Calculated properties

When interstitial F at the coincidence interface of Si-terminated CoSi2(111) with β-Si3N4(0001) (most stable interstitial site, one solute atom per 0.49 nm², matched at 4:1 surface cells, rotated by 0°, Si3N4 strained by -1.2% and -1.2%) is calculated with r2SCAN (remark: not checked against measurements; an idealized interface, with no sites tried inside the Si3N4; depends on the coverage, as the cell is narrow), the segregation energy from its most stable form, which pushes one Co off its site into an interstice, in bulk CoSi2 (negative if bound) is -1.81 eV.

When interstitial F at the coincidence interface of Si-terminated CoSi2(111) with N-terminated wurtzite AlN(000-1) (most stable interstitial site, one solute atom per 1.10 nm², matched at 9:13 surface cells, rotated by 13.9°, AlN strained by 0.7% and 0.7%) is calculated with r2SCAN (remark: not checked against measurements; an idealized interface, with no sites tried inside the AlN), the segregation energy from its most stable form, which pushes one Co off its site into an interstice, in bulk CoSi2 (negative if bound) is -1.85 eV.